Calculated properties

Crystal	Space group	Method	Result
SnInTe	R-3m	HSE06	calculated min. direct gap 0.33 eV
Ga5Zn3Ba4 (0001)	P-6m2	r2SCAN	surface energy per unit area 0.80 J/m2